DFT results

N on O's site in amorphous InGaZnO4 of low density (4.75 g/cm³), at an O site originally bonded to In at 2.11 Å, In at 2.14 Å, In at 2.26 Å by r²SCAN (remark: a learned potential made the glass; not checked against measurements, and a related check on crystals missed; a single hole may be bound too weakly; one site in one model) -> effective electron–electron correlation energy U 0.42 eV